First-principles data

strontium disilicide [P6/mmm, No. 191], wavelength: 800, thickness: 10 by PBE -> CIELAB chroma C*ab 19, solar absorptivity of a planar surface 37 %, T_vis (daylight, 10 nm thick film) 61 %, photon-energy span of the hyperbolic band 0.01 eV, variation of reflectance R with polarisation at 800 nm 30 points
tetragonal BaNi2P4, wavelength: 633, thickness: 10 by PBEsol -> CIELAB chroma C*ab 4, solar absorptivity of a planar surface 53 %, VLT of a 10 nm film 34 %, photon-energy span of the hyperbolic band 0.00 eV
BaPd2Al2 [P4/nmm, No. 129], wavelength: 633, thickness: 10 by PBEsol -> CIELAB chroma C*ab 19, solar absorptivity of a planar surface 31 %, T_vis (daylight, 10 nm thick film) 39 %, photon-energy span of the hyperbolic band 0.00 eV, variation of reflectance R with polarisation at 633 nm 13 points
CaRh2P2 [I4/mmm], wavelength: 800, thickness: 10 by PBEsol -> CIELAB chroma C*ab 5, solar absorptivity of a planar surface 47 %, T_vis (daylight, 10 nm thick film) 32 %, photon-energy span of the hyperbolic band 0.00 eV, variation of reflectance R with polarisation at 800 nm 15 points
1T-PdSe2 [P-3m1], wavelength: 633, thickness: 10 by r²SCAN -> CIELAB chroma C*ab 1, solar absorptivity of a planar surface 29 %, T_vis (daylight, 10 nm thick film) 15 %, photon-energy span of the hyperbolic band 0.00 eV, variation of reflectance R with polarisation at 633 nm 8 points, mean absorption cross section per unit volume of a small sphere in water at wavelengths from 400 to 700 nm 10.9 μm² per μm³
YCuSi [P6_3/mmc, No. 194], wavelength: 633, thickness: 10 by r²SCAN -> CIELAB chroma C*ab 24, solar absorptivity of a planar surface 46 %, T_vis (daylight, 10 nm thick film) 47 %, photon-energy span of the hyperbolic band 0.17 eV, variation of reflectance R with polarisation at 633 nm 14 points
PdTlPb [F-43m], wavelength: 633, thickness: 10 by PBEsol -> CIELAB chroma C*ab 9, solar absorptivity of a planar surface 23 %, VLT of a 10 nm film 31 %, photon-energy span of the hyperbolic band 0.00 eV
SrPd2Ga2 [I4/mmm], wavelength: 633, thickness: 10 by PBEsol -> CIELAB chroma C*ab 19, solar absorptivity of a planar surface 30 %, VLT of a 10 nm film 49 %, photon-energy span of the hyperbolic band 0.00 eV
Sr7Tl6I2 [I4/mmm, No. 139], wavelength: 633, thickness: 10 by r2SCAN+rVV10 -> CIELAB chroma C*ab 10, solar absorptivity of a planar surface 36 %, T_vis (daylight, 10 nm thick film) 51 %, photon-energy span of the hyperbolic band 0.46 eV, variation of reflectance R with polarisation at 633 nm 5 points
SrGa2Al2 [I4/mmm, No. 139], wavelength: 633, thickness: 10 by r2SCAN+rVV10 -> CIELAB chroma C*ab 5, solar absorptivity of a planar surface 42 %, T_vis (daylight, 10 nm thick film) 13 %, photon-energy span of the hyperbolic band 0.09 eV, variation of reflectance R with polarisation at 633 nm 8 points
Zr2B2C [R-3m, No. 166], wavelength: 633, thickness: 10 by PBE -> CIELAB chroma C*ab 3, solar absorptivity of a planar surface 48 %, VLT of a 10 nm film 26 %, photon-energy span of the hyperbolic band 0.00 eV
CaCo2Ge2 [I4/mmm, No. 139], wavelength: 633, thickness: 10 by PBEsol -> CIELAB chroma C*ab 7, solar absorptivity of a planar surface 47 %, VLT of a 10 nm film 34 %, photon-energy span of the hyperbolic band 0.00 eV
CaPt2Ge2 [P4/nmm], wavelength: 633, thickness: 10 by PBEsol -> CIELAB chroma C*ab 20, solar absorptivity of a planar surface 36 %, T_vis (daylight, 10 nm thick film) 43 %, photon-energy span of the hyperbolic band 0.00 eV, variation of reflectance R with polarisation at 633 nm 10 points
BaPd2Ge2 [I4/mmm, No. 139], wavelength: 633, thickness: 10 by PBE -> CIELAB chroma C*ab 20, solar absorptivity of a planar surface 44 %, VLT of a 10 nm film 41 %, photon-energy span of the hyperbolic band 0.00 eV
Ca2PtSiI [R3m, No. 160], wavelength: 633, thickness: 10 by r²SCAN -> CIELAB chroma C*ab 22, solar absorptivity of a planar surface 58 %, T_vis (daylight, 10 nm thick film) 67 %, photon-energy span of the hyperbolic band 0.50 eV, variation of reflectance R with polarisation at 633 nm 28 points
Ir4PtBe7 [P4/mmm, No. 123], wavelength: 633, thickness: 10 by r2SCAN+rVV10 -> CIELAB chroma C*ab 7, solar absorptivity of a planar surface 40 %, VLT of a 10 nm film 37 %, photon-energy span of the hyperbolic band 0.00 eV